DFT results

Within transition-state theory on RPBE with r2SCAN+rVV10's prefactor, a cobalt adatom on copper (100) (remark: the same calculation in r2SCAN+rVV10 missed its lab check on barriers; the prefactor is assumed, and may be tenfold off) is found to have a kex per path, adatom ↔ surface atom (T = 25 °C) of 3.5 s⁻¹, a kex per path, adatom ↔ surface atom (T = 100 °C) of 910 s⁻¹, a kex per path, adatom ↔ surface atom (T = 250 °C) of 520000 s⁻¹ and a kex per path, adatom ↔ surface atom (T = 400 °C) of 1.7e+07 s⁻¹.